Computed values

Within r2SCAN+rVV10, a free-standing (110) film of 6 cation layers cut from tetragonal (P42/nmc) Hf0.5Zr0.5O2 (indexed on a 3.6 × 3.6 × 5.2 Å cell, Hf and Zr in alternate planes, with 2 HF taken up on each face per 26 Å² cell) (remark: the same calculation in HSE06 missed its lab check; it may have no barrier to the lower form; sensitive to the arrangement of H; only metastable; the k-mesh can miss a band edge) is found to have an ionisation energy (from the bulk band edge, mean of both faces) of 7.55 eV. Within HSE06 on r2SCAN+rVV10 geometries, a t-HfO2 (110) slab in vacuum (P42/nmc, 6 cation layers) (nitrogen incorporated at both surfaces, 1 × (2 N replacing 3 O) per side in each 26 Å² surface cell, axes of the 3.6 × 3.6 × 5.2 Å cell) (remark: this method missed its lab check; it may have no barrier to the lower form; only metastable; the k-mesh can miss a band edge) is found to have an ionisation energy (from the bulk band edge, mean of both faces) of 9.23 eV. an unsupported (101) nanosheet comprising 8 cationic layers of orthorhombic Pbcn-ZrO2 (top and bottom surfaces each with 2 H2O added per 41 Å², Miller indices of the 5.0 × 5.6 × 5.2 Å cell) was studied in r2SCAN+rVV10 (remark: the same calculation in HSE06 missed its lab check; the Pbcn crystal isn't quite a minimum; it may have no barrier to the lower form; sensitive to the arrangement of H; only metastable; the k-mesh can miss a band edge), where its ionisation energy (from the bulk band edge, mean of both faces) equals 7.01 eV.